Computed values

## GB diffusion of Bi in fcc Cu, Σ9 (221)[1-10] symmetric tilt boundary
RPBE results
remark: the same calculation in r2SCAN missed its lab check
migration barrier of the pair of substitutional Bi and a vacancy on Cu sites (along [1-10]): 0.95 eV
migration barrier of the Bi interstitial or interstitialcy (along [11-4]): 0.64 eV